Computed values

We ran r²SCAN on the (0001) surface of Zr3Sn2N2 (R-3m) and found that its surface energy is 0.58 J/m². We ran r²SCAN on the (310) surface of Nb5S4 (I4/m) and found that its surface energy is 1.08 J/m².